Calculated properties

1. amorphous gallium zinc oxide with an atomic Ga:Zn ratio of 1:2, O atom (bonded to 2 Ga and 1 Zn; 3.79 Å from the defect) at interstitial H (charge -1; as a hydroxyl; nearest metals Zn at 2.3 Å, Zn at 2.4 Å, Zn at 2.4 Å, Zn at 2.7 Å and Ga at 2.9 Å): LAK on r²SCAN geometries (remark: such values missed their lab check; a learned potential made the glass; it may ionize in a larger cell; metals trap two of the electrons, and in HSE06 such forms are almost never as stable as charge +1; includes a lasting rearrangement of the glass) NQCC C_Q for ¹⁷O 3.71 MHz
2. a-InGaZnO (In:Ga:Zn = 3:2:1), O atom (bonded to 3 Ga at 1.84 to 2.00 Å), defect-free, quenched sample 3: LAK on r²SCAN geometries (remark: such values missed their lab check; a learned potential made the glass) NQCC C_Q for ¹⁷O 5.22 MHz
3. amorphous indium gallium oxide with an atomic In:Ga ratio of 1:1, O atom (bonded to 1 In and 3 Ga; to 3 Ga without the defect; 3.38 Å from the defect) at an O vacancy (charge 0; the missing O was bonded to 1 In and 2 Ga; nearest metals Ga at 1.5 Å, Ga at 1.7 Å, In at 2.3 Å, In at 3.5 Å and In at 3.6 Å): HSE06 on r²SCAN geometries (remark: such values missed their lab check; a learned potential made the glass; the sign means little, as η is near 1) NQCC C_Q for ¹⁷O -3.93 MHz
4. amorphous indium zinc oxide with an atomic In:Zn ratio of 2:1, O atom (bonded to 3 In and 1 Zn; 3.73 Å from the defect) at an O vacancy holding one H (charge +1; as H on metal; the missing O was bonded to 2 In and 2 Zn; nearest metals Zn at 1.8 Å, Zn at 2.0 Å, In at 2.1 Å, In at 3.0 Å and In at 3.7 Å): HSE06 on r²SCAN geometries (remark: such values missed their lab check; a learned potential made the glass; includes a lasting rearrangement of the glass; the sign means little, as η is near 1) NQCC C_Q for ¹⁷O -2.81 MHz